c-silicon, nearest-neighbor Au_Si–C_i pair, charge 0, spin 3/2, about Cs symmetry, nucleus: Si with 4 Si at 2.34 to 2.36 Å, 3.2 Å from the atom with the most spin, mean of 2 alike / PBEsol on HSE06 geometries (remark: a state with opposed spins is lower; the ground state is unsure; not a gapped ground state in this method; the isotropic part lacks core polarization) / isotropic HFCC of ²⁹Si: -10.5 MHz / axial component b of the ²⁹Si hyperfine tensor (A∥ = a + 2b): -1.41 MHz